formula	case	method	remark	quadrupole coupling eQVzz/h of ⁶⁹Ga [MHz]	field-gradient asymmetry η
hexagonal gallium mononitride	Fe_Ga–v_N center, charge +1, spin 5/2, about Cs symmetry, nucleus: Ga with 4 N at 1.94 to 1.95 Å, 3.19 Å from the atom with the most spin, mean of 2 alike	HSE06	the sign means little, as η is near 1	4.30	0.91